## tetragonal Na4TeO5 (I4)
r2SCAN+rVV10 results
heat of formation: -1.7 eV/atom

## rhombohedral Pb3WO6 (R-3)
r²SCAN results
heat of formation: -1.7 eV/atom